FeB (Pnma), +1% uniaxial strain along [001], other dimensions held by PBEsol -> theoretical energy band gap 0.00 eV; vs experiment: unstrained FeB (Pnma): band gap 0 eV (a metal, no gap)
gamma-potassium nitrate, +1% [1-100] uniaxial strain by LDA (remark: doubtful: it relaxed to a cell whose proportions differ from the given one's by over 8%) -> theoretical energy band gap 2.70 eV
Zr6AlSiC4 (P-6m2) by PW91 -> theoretical energy band gap 0.00 eV
Sr3SnTi2O9 (Cmmm), +1.6% biaxial strain parallel to (001) by PBEsol -> theoretical energy band gap 2.35 eV
wurtzite cadmium sulfide (P63mc) by HSE06 -> theoretical energy band gap 1.94 eV; vs experiment: band gap 2.42 eV (hexagonal)
HfNb3C2N2 (P-6m2) by LDA -> theoretical energy band gap 0.00 eV
Ga2PSb (P-4m2), +1.5% (001) biaxial strain, out-of-plane dimension fixed by PBE0 -> theoretical energy band gap 1.48 eV
PbZnSSe (P63mc) by HSE06@PBE -> theoretical energy band gap 1.17 eV
LiPt (P-6m2) by PBEsol -> theoretical energy band gap 0.00 eV
ZnC2Se2 (Pc), +2.4% biaxial strain parallel to (010) by PBEsol -> theoretical energy band gap 0.00 eV
Co2Ag2AlAs (P3m1) by PBEsol -> theoretical energy band gap 0.00 eV
cubic diamond (carbon) by HSE06 -> theoretical energy band gap 5.85 eV; vs experiment: band gap 5.48 eV (diamond, 298 K)